Computed values

single Ga atom on Se-deficient freestanding monolayer 1T-HfSe2, with a closest pair of Se atoms removed from the top and bottom surfaces, at the transition state for passing through / r2SCAN+rVV10 / distance from the sheet's mid-plane: 0.02 Å / Bader charge of Ga: -0.46 e / nearest-neighbor Ga–Hf distance: 2.58 Å / deformation energy of the sheet: 0.73 eV
one N atom on free-standing monolayer h-BN with a four-atom hole (one N and its three neighbours) whose 6 rim atoms are replaced by O, at a site where it displaces an atom of the sheet / r2SCAN+rVV10 (remark: bonds of the sheet break open) / distance from the midplane of the sheet: 0.31 Å / distance to the centre of the defect measured parallel to the sheet: 2.60 Å / minimum interatomic distance d_min between guest nitrogen and the sheet's oxygen: 1.31 Å / minimum interatomic distance d_min between guest nitrogen and the sheet's boron: 1.47 Å
one Cs atom on an ideal, vacancy-free GaSe ML membrane (freestanding), at the transition state for passing through / r2SCAN+rVV10 / distance from the sheet's mid-plane: 2.77 Å / Bader charge of Cs: 0.74 e / Hirshfeld magnetic moment of Cs: 0.06 Bohr magnetons / net magnetic moment (spin): 1 Bohr magnetons / nearest-neighbor Cs–Se distance: 3.04 Å / deformation energy of the sheet: 6.11 eV
one Se atom on free-standing monolayer h-BN with a four-atom hole (one N and its three neighbours), at the transition state for passing through / r2SCAN+rVV10 (remark: bonds of the sheet break open; the top is no saddle, but the path's highest minimum) / distance from the midplane of the sheet: 0.20 Å / Bader charge on Se: 1.23 e / local moment of Se in the PAW sphere: 0.33 Bohr magnetons / minimum interatomic distance d_min between guest selenium and the sheet's nitrogen: 1.78 Å / displacement of the most displaced sheet atom: 0.56 Å / sheet deformation energy: 0.96 eV
single Sc atom on Se-deficient freestanding monolayer 1T-PtSe2, with a closest pair of Se atoms removed from the top and bottom surfaces, where it lands / r2SCAN+rVV10 (remark: this method missed its lab check) / distance from the sheet's mid-plane: 1.25 Å
one B atom on a suspended h-BN monolayer with a six-atom vacancy formed by removing one ring, where it lands / r2SCAN+rVV10 / distance from the midplane of the sheet: 0.00 Å / Bader charge on B: 0.90 e / local moment of B in the PAW sphere: 0.20 Bohr magnetons / minimum interatomic distance d_min between guest boron and the sheet's nitrogen: 1.40 Å / shortest distance from the guest B to the sheet's B: 1.83 Å / displacement of the most displaced sheet atom: 0.39 Å
Nb adatom on a free-standing 1H-WSe2 monolayer with two neighbouring V_Se2 column vacancies, top and bottom Se missing in each, where it lands / r2SCAN+rVV10 (remark: this method missed its lab check) / distance from the sheet's mid-plane: 1.67 Å
one F atom on free-standing graphene with a 21.8° tilt boundary of pentagons and heptagons, where it lands / r2SCAN+rVV10 / distance from the midplane of the sheet: 1.82 Å / Bader charge on F: -0.60 e / local moment of F in the PAW sphere: 0.00 Bohr magnetons / minimum interatomic distance d_min between guest fluorine and the sheet's carbon: 1.48 Å / displacement of the most displaced sheet atom: 0.70 Å / net spin moment: 0.00 Bohr magnetons